Calculated properties

| crystal | symmetry | functional | result |
|---|---|---|---|
| AgIn5 | Cmmm | r2SCAN meta-GGA | volume 24.2 Å³/atom |
| Ca2Rh3PtGe4 (calcium rhodium platinum germanide) | P-4m2, No. 115 | r2SCAN meta-GGA | shear modulus 35.3 GPa; E 97.1 GPa; Poisson coefficient 0.37; mass density 8.09 g cm⁻³; bulk modulus B 127 GPa; universal anisotropy index A^U 0.25 |
| La-Al-Sn compound La2AlSn | P2_1/m, No. 11 | r2SCAN meta-GGA | electronic DOS at the Fermi energy 0.44 per eV per atom |
| Ta4Co5As5 (tantalum cobalt arsenide) | I-4, No. 82 | r2SCAN meta-GGA | hole effective mass in the ab plane 11 m₀; m*_h,∥c 3.1 m₀ |